Simulation summary

Q: What does RPBE on r2SCAN geometries give for Li impurity in TaC (#225) (chemical-potential range limited by precipitation of the pure elements or by vacancies forming spontaneously, without other compounds as competing phases) (remark: the same calculation in r2SCAN missed its lab check; may not be converged with the cell's size; this route is in doubt)?
A: The activation energy for Ta-vacancy-mediated diffusion at equilibrium under Ta-rich conditions, referenced to the most stable site is 7.23 eV and the equilibrium Ea for Ta-vacancy-assisted diffusion from the ground-state site, C-rich is 6.82 eV.